Simulation summary

[r²SCAN] VNi2Ir in I-4m2: principal EFG component V_zz at the V site = -2.30 ×10²¹ V/m², quadrupole asymmetry parameter for vanadium = 0.00, absolute value of eQV_zz/h at the vanadium nucleus = 2.89 MHz, highest zero-field quadrupole resonance frequency of the V nuclei = 0.620 MHz
[r2SCAN+rVV10] Ca7SeCl12 in R-3: principal EFG component V_zz at the Se site = -0.26 ×10²¹ V/m², quadrupole asymmetry parameter for selenium = 0.00
[r2SCAN+U] Ni3Cr2Ti(PO4)6 in R3: principal EFG component V_zz at the Ti site = 0.84 ×10²¹ V/m², quadrupole asymmetry parameter for titanium = 0.00, absolute value of eQV_zz/h at the titanium nucleus = 5.01 MHz, highest zero-field quadrupole resonance frequency of the Ti nuclei = 1.07 MHz
[r²SCAN] ZrTi₄Ga₂ in Cmmm: principal EFG component V_zz at the Zr site = -2.97 ×10²¹ V/m², quadrupole asymmetry parameter for zirconium = 0.68, absolute value of eQV_zz/h at the zirconium nucleus = 12.6 MHz, highest zero-field quadrupole resonance frequency of the Zr nuclei = 3.53 MHz, principal EFG component V_zz at the Ga site = 4.68 ×10²¹ V/m², quadrupole asymmetry parameter for gallium = 0.61
[r²SCAN] KLuCr₂O₈ in P3̄m1: principal EFG component V_zz at the K site = -1.83 ×10²¹ V/m², quadrupole asymmetry parameter for potassium = 0.00, absolute value of eQV_zz/h at the potassium nucleus = 2.66 MHz, highest zero-field quadrupole resonance frequency of the K nuclei = 1.33 MHz, principal EFG component V_zz at the Lu site = -10.4 ×10²¹ V/m², quadrupole asymmetry parameter for lutetium = 0.00
[r²SCAN] NbV₂Ga₂ in C2/m: principal EFG component V_zz at the Nb site = 9.55 ×10²¹ V/m², quadrupole asymmetry parameter for niobium = 0.36, absolute value of eQV_zz/h at the niobium nucleus = 73.9 MHz, highest zero-field quadrupole resonance frequency of the Nb nuclei = 12.2 MHz, principal EFG component V_zz at the V site = -1.16 ×10²¹ V/m², quadrupole asymmetry parameter for vanadium = 0.64
[r2SCAN+rVV10] TlHgUCl₆ in P3̄1c: principal EFG component V_zz at the Tl site = 4.74 ×10²¹ V/m², quadrupole asymmetry parameter for thallium = 0.00, principal EFG component V_zz at the Cl site = 4.19 ×10²¹ V/m², quadrupole asymmetry parameter for chlorine = 0.67, absolute value of eQV_zz/h at the chlorine nucleus = 8.28 MHz, highest zero-field quadrupole resonance frequency of the Cl nuclei = 4.44 MHz
[r²SCAN] Zr₆MnFe in Amm2: principal EFG component V_zz at the Mn site = 5.24 ×10²¹ V/m², quadrupole asymmetry parameter for manganese = 0.23, absolute value of eQV_zz/h at the manganese nucleus = 41.9 MHz, highest zero-field quadrupole resonance frequency of the Mn nuclei = 12.4 MHz, principal EFG component V_zz at the Fe site = 4.37 ×10²¹ V/m², quadrupole asymmetry parameter for iron = 0.06